Q: What does RPBE on r²SCAN geometries give for the recoil ejection of As from the surface of bare InAs(110) slab (outward normal impulse on an outermost arsenic atom bound to the surface via 3 indium neighbors, 1.57 nm² simulation cell at 0 K) (remark: not checked against measurements)?
A: The frozen-atom removal energy (to take neutral As far away with every atom frozen) is 4.34 eV.